First-principles data

SiMe3(OH) adsorbed on bare α-Al2O3(0001), coverage 0.73 per nm², intact by RPBE-D3//r²SCAN+rVV10 (remark: not checked against measurements; at best metastable, as a reacted form is lower in r2SCAN+rVV10) → adsorption energy (negative if bound) -1.72 eV
I adatom on Ru(0001) precovered with 5.9 I atoms per nm², in-plane cell area 1.02 nm² by optB88-vdW//rev-vdW-DF2 (remark: the same calculation in rev-vdW-DF2 missed its lab check on clean surfaces) → adsorption energy (negative if bound) -2.61 eV, change in adsorption energy from the clean surface (positive if weaker) 1.00 eV
N2H4 adsorption on Si(100)-2×1 with a single H on each atom of every dimer, molecular adsorbate, areal density 0.85 nm⁻² by RPBE-D3//r²SCAN+rVV10 (remark: not checked against measurements) → adsorption energy (negative if bound) -0.26 eV
InMe3 adsorbed on bare Cu(111), coverage 1.14 per nm², intact by r²SCAN+rVV10 (remark: this method missed its lab check; at best metastable, as a reacted form is lower in r2SCAN+rVV10) → adsorption energy (negative if bound) -1.14 eV
AlHMe2 adsorbed on amorphous SiO2 with 4.1 OH per nm², molecular adsorbate, areal density 0.69 nm⁻² by rev-vdW-DF2//r²SCAN+rVV10 (remark: the same calculation in r2SCAN+rVV10 missed its lab check; one small patch, and a learned potential made the glass; counts from the monomer, though the vapour can be largely dimers; the surface is metastable, as it has a lower form; at best metastable, as a reacted form is lower in r2SCAN+rVV10) → adsorption energy (negative if bound) -1.18 eV
SiCl3F adsorbed on Ru/Si-terminated CsCl-type RuSi(110) by rev-vdW-DF2 (remark: this method missed its lab check) → adsorption energy (negative if bound) -0.40 eV, formation energy (against HF(g), SiH4(g), HCl(g) and H2(g)) -4.03 eV
NH2 adsorbed on bare monoclinic HfO2(-111), coverage 0.76 per nm², intact by ωB97M-V//r²SCAN+rVV10 (remark: not checked against measurements) → adsorption energy (negative if bound) -1.26 eV
SiH4 on the GaN(0001) surface with 3/4 ML NH2 and 1/4 ML NH3 on the top Ga atoms, molecular adsorbate, areal density 0.95 nm⁻² by RPA+rSE@PBEsol//r²SCAN+rVV10 (remark: not checked against measurements; the slab has an unscreened polarization field) → adsorption energy (negative if bound) -0.20 eV
C2H4 on NH-terminated TiN(111), with 1 ML NH in the next-layer N sites, molecular adsorbate, areal density 1.08 nm⁻² by rev-vdW-DF2 (remark: not checked against measurements; an idealized termination) → adsorption energy (negative if bound) -0.19 eV
CH-precovered Rh(111) (4.0 CH per nm²) with adsorbed CH3, in-plane cell area 1.01 nm² by RPBE//rev-vdW-DF2 (remark: the same calculation in rev-vdW-DF2 missed its lab check on clean surfaces) → adsorption energy (negative if bound) -1.51 eV, change in adsorption energy from the clean surface (positive if weaker) -0.10 eV
BH2Cl/Mo(110) adsorption system by r²SCAN+rVV10//rev-vdW-DF2 (remark: the same calculation in rev-vdW-DF2 missed its lab check) → adsorption energy (negative if bound) -2.97 eV, formation energy (against BH3(g), HCl(g) and H2(g)) -3.91 eV
HCOOH adsorbed on chlorinated rutile TiO2(110), with 2.6 terminal Cl and 2.6 bridging Cl per nm², coverage 0.87 per nm², intact by rev-vdW-DF2//r²SCAN+rVV10 (remark: not checked against measurements; depends on the slab's thickness) → adsorption energy (negative if bound) -1.28 eV
AlMe3 adsorbed on β-Si3N4(0001) with 6.0 Si-H and 6.0 NH per nm², coverage 0.67 per nm², intact by rev-vdW-DF2//r²SCAN+rVV10 (remark: not checked against measurements; counts from the monomer, though the vapour can be largely dimers) → adsorption energy (negative if bound) -0.87 eV
dicobalt hexacarbonyl tert-butylacetylene adsorbed on bare Ge(100), with buckled dimers (p(2×2)), molecular adsorbate, areal density 0.78 nm⁻² by rev-vdW-DF2//r²SCAN+rVV10 (remark: the same calculation in r2SCAN+rVV10 missed its lab check; partly dissociated, with a bond stretched by over 18%) → adsorption energy (negative if bound) -1.32 eV
CF2 adsorbed at the bare (-111) face of monoclinic ZrO2, molecular adsorbate, areal density 0.75 nm⁻² by r²SCAN+rVV10 (remark: not checked against measurements; partly dissociated, with a bond stretched by over 18%; at best metastable, as a reacted form is lower in r2SCAN+rVV10; a bond of the surface opens) → adsorption energy (negative if bound) -2.13 eV
MeCpH adsorbed on Ir(211), MeCpH: 1-methylcyclopentadiene by rev-vdW-DF2 (remark: this method missed its lab check) → adsorption energy (negative if bound) -3.40 eV, formation energy (against CH4(g) and H2(g)) 3.07 eV